Computed values

* cubic Cu3CdTc4O12 (copper cadmium technetium oxide) in Im-3, no. 204: r2SCAN+U average volume per atom 11 Å^3/atom